C14 YOs2 (space group P63/mmc), (10-10) surface | r2SCAN+rVV10 | work function φ 3.2 eV
Fe8Zn (space group I4/mmm), (310) surface | r2SCAN | surface energy γ 2.3 J m⁻²
ZrTi<sub>7</sub>V<sub>16</sub>O<sub>56</sub> (space group R-3, #148) | r2SCAN | net magnetic moment μ 0.0 Bohr magnetons per atom
Ag<sub>2</sub>HgSiTe<sub>4</sub> (space group I-42m, #121), interstitial Na atom (Na<sub>i</sub>) | the study of a defect (r2SCAN, against HSE06's band edges) | formation energy of the defect with the Fermi level at mid-gap, under growth conditions that favour it 0.71 eV | midgap interstitial formation energy E<sub>form</sub> relative to the elemental phase -1.20 eV
(310) Ca<sub>2</sub>ZnO<sub>3</sub> surface (space group Cmc2<sub>1</sub>, #36) | r2SCAN | surface energy γ 0.8 J m⁻²
(0001) TiNi<sub>15</sub>Si<sub>24</sub> surface (space group P3m1, #156), no spin | r2SCAN | surface energy γ 1.5 J m⁻²
Ba<sub>2</sub>IrO<sub>5</sub> (space group Pnma, #62) | r2SCAN | net magnetic moment μ 0.0 Bohr magnetons per atom
CsC2N5 (space group C2/c), interstitial Ni | r2SCAN (remark: for that concentration alone) | binding energy of an extra nickel atom to the host lattice -1.31 eV
K4Ta3O10 (space group I4/mmm) | r2SCAN | mean atomic volume 14 Å^3/atom
MnSn(BO3)2 (space group R-3) | HSE06 | formation energy per atom -2.2 eV per atom
(103) BaAgInSn<sub>2</sub> surface (space group I-4m2, #119) | r2SCAN+rVV10 | surface energy γ 0.6 J m⁻²
LaGaOSe<sub>2</sub> (space group Pca2<sub>1</sub>, #29) | r2SCAN | density 5.76 g/cm^3 | decomposition energy (negative if stable) -12 meV per atom | cohesive energy E<sub>c</sub> 4.99 eV per atom